| Formula | Symmetry | System | Theory | Remark | Result |
|---|---|---|---|---|---|
| SnZrO3 | Amm2 | -0.5% biaxial strain in the (010) plane | DFT-PBEsol | - | V/N 14.3 Å3/atom |
| CaGaAl | P63/mmc | - | DFT-r2SCAN | doubtful: it relaxed to a cell whose proportions differ from the given one's by over 8% | V/N 22.7 Å3/atom |
| SrReTeO6 | P312 | - | DFT-PBEsol | - | magnetization M 0.11 Bohr magnetons per atom |
| defect chalcopyrite CoGa₂S₄ | - | magnetic configuration: parallel | PBE0 | - | calculated band-gap energy 3.31 eV |
| YCuO3 | R-3c | - | DFT-r2SCAN | - | real refractive index (589 nm) 1.560; real refractive index (193 nm) 2.266; k (193 nm) 0.300 |
| Li₂CuPS₄ | I4̄2m, No. 121 | - | mTASK | - | calculated direct band gap 2.905 eV |
| Co₃CuNi₄ | Cm, No. 8 | - | PET-OMat-S (machine-learned potential) | without LO-TO splitting | highest phonon wavenumber at q = 0 (without LO–TO splitting) 289 cm^-1 |
| LiBa₄Ta₃O₁₂ | Im3̄m, No. 229 | - | DFT-HSE06 | - | calculated direct band gap 4.541 eV; median of the optical transition energies 10.36 eV |
| Li₈SnPbO₈ | Amm2, No. 38 | - | evGW@r²SCAN | - | calculated band-gap energy 4.87 eV |
| Ni₂PdIn₄ | R3̄m, No. 166 | - | AM05 | - | V/N 19.0 Å3/atom |
| Pb₃Ge₂Sn | I4̄m2, No. 119 | - | DFT-r2SCAN | - | enthalpy of formation 0.18 eV per atom |
| Cu3As2O8 | P-1 | -2.25% uniaxial strain along [100] | DFT-r2SCAN | not the ground state | magnetization M 0.23 Bohr magnetons per atom |